Simulation summary

AuMnSb (space group I-4m2) / WC / magnetic moment 0.00 μB per atom
alpha-Ta2C (space group P-3m1), +2.4% biaxial strain in the (0001) plane / DFT (r2SCAN) (remark: doubtful: it includes the strain energy of another functional's geometry) / energy relative to the unstrained cell 15.97 meV/atom
Sn2GeSiO8 (space group I-4) / HSE06@PBE / calculated band gap 3.40 eV
ScInSe3 (space group P3m1) / r2SCAN+D3(BJ) / density 4.756 g/cm³ / mean distance to the nearest neighbour 2.584 Å / lattice constant a 4.056 Å / lattice constant c 9.721 Å / mean distance from the Se site to its first shell of neighbours 2.607 Å
Ti2CGe MAX phase (space group P63/mmc), +1% uniaxial strain along [0001] / DFT (r2SCAN) / lattice constant a 3.080 Å / lattice constant c 13.04 Å / density 5.593 g/cm³ / mean distance to the nearest neighbour 2.281 Å / shortest distance from C to its first shell of neighbours 2.125 Å / longest distance from C to its first shell of neighbours 2.125 Å; vs expt.: unstrained Ti2CGe (MAX phase, P63/mmc): a = 3.07, c = 12.93 Å; unstrained Ti2CGe (P63/mmc): density 5.68 g/cm³ (theoretical density from lattice parameters)
MnFeNi (space group Imm2), +2.4% biaxial strain in the (001) plane / MACE-MPA-0 (machine-learned potential) / volume 11.7 Å³ per atom
InAl2P2As (space group P3m1), shear strain of +2.25% between the [1-100] and [11-20] directions / DFT (PBE) (remark: doubtful) / static dielectric constant 12.5
LiSrTiH6 (space group F-43m) / DFT (r2SCAN) (remark: doubtful: it includes the strain energy of another functional's geometry) / formation energy -0.27 eV per atom